Calculated properties

Crystal & Symmetry & System & Method & Lowest q = 0 optical phonon frequency ν_opt (minus sign if imaginary) [cm^-1] \\
\hline
TiTaWRu & P4mm & - & MACE-MPA-0 (machine-learned potential) & 119.9 \\
TaPt2Se4Te2 & C2/m & - & rVV10 & -104.4 \\
Ti2FeH2 & I4/mmm & - & SevenNet-l3i5 (machine-learned potential) & 132.6 \\
Hf₂ZrSSe₅ & Cm & under biaxial strain of -1% in the (001) plane & HSE06+D3 & 57.82 \\
BaHfBi₂ & R3̄m & - & rev-vdW-DF2 & 71.15 \\
Tl₄SiGe₃P₄ & Cm & - & PET-MAD-S 1.6 (machine-learned potential) & 31.38 \\
Ca₆ZrSe₈ & Fm3̄m & - & GGA-PBEsol & 73.20 \\
V5Pd & Cmmm & -2.25% uniaxial strain along [001] & GGA-PBEsol & 135.9 \\